First-principles data

HfSiO₄ (I4₁/amd, No. 141), P_Si–Ti_Hf, charge -3, C1 symmetry, atom: the defect's P, with 3 O and 1 Si as neighbours; PBEsol at r2SCAN's lattice; single-atom (Einstein) wavenumber (stiffest axis, with all other atoms held): 636 cm-1
diamond-cubic Ge (Fd3̄m, No. 227), N_Ge–Si_Ge, at the measured lattice, charge -1, Cs symmetry, atom: the defect's N, with 1 Si and 2 Ge as neighbours; r²SCAN; single-atom (Einstein) wavenumber (stiffest axis, with all other atoms held): 624 cm-1; single-atom (Einstein) wavenumber (middle axis, with all other atoms held): 479 cm-1; single-atom (Einstein) wavenumber (softest axis, with all other atoms held): 231 cm-1
rutile GeO₂, Ga_Ge–Si_Ge, charge -1, C2v symmetry, atom: the defect's Si, with 6 O as neighbours; PBEsol at r2SCAN's lattice; single-atom (Einstein) wavenumber (stiffest axis, with all other atoms held): 575 cm-1
3C-SiC, Siᵢ, 3C polytype, charge +2, Td symmetry, atom: the defect's Si, with 4 C and 6 Si as neighbours; RPBE at r2SCAN's lattice (remark: the ground state's spin is unsure; another spin is lower in r2SCAN); single-atom (Einstein) wavenumber (stiffest axis, with all other atoms held): 525 cm-1
HfZrO4 (Pc), Al on Zr's site, polar orthorhombic phase, Hf and Zr in alternate (001) planes, charge -1, C1 symmetry, atom: the defect's Al, with 6 O as neighbours; RPBE at r2SCAN's lattice; single-atom (Einstein) wavenumber (stiffest axis, with all other atoms held, 96-site cell, one k-point): 352 cm-1
cubic Sc₂O₃ (Ia3̄, No. 206), Hᵢ, charge -1, C3 symmetry, atom: the defect's H, with 4 Sc and 6 O as neighbours; r²SCAN; single-atom (Einstein) wavenumber (stiffest axis, with all other atoms held): 1234 cm-1; single-atom (Einstein) wavenumber (middle axis, with all other atoms held): 1231 cm-1; single-atom (Einstein) wavenumber (softest axis, with all other atoms held): 920 cm-1
zinc-blende ZnSe (F4̄3m, No. 216), Cl_Se–Hᵢ, charge 0, C2v symmetry, atom: the defect's Cl, with 4 Zn and 1 H as neighbours; r²SCAN; single-atom (Einstein) wavenumber (stiffest axis, with all other atoms held): 226 cm-1; single-atom (Einstein) wavenumber (middle axis, with all other atoms held): 196 cm-1; single-atom (Einstein) wavenumber (softest axis, with all other atoms held): 93 cm-1
zinc-blende AlAs (F4̄3m, No. 216), V_Al–Hᵢ, charge 0, C3v symmetry, atom: the defect's H, with 1 As as neighbours; r²SCAN (remark: the ground state's spin is unsure); single-atom (Einstein) wavenumber (stiffest axis, with all other atoms held): 2205 cm-1; single-atom (Einstein) wavenumber (middle axis, with all other atoms held): 548 cm-1; single-atom (Einstein) wavenumber (softest axis, with all other atoms held): 548 cm-1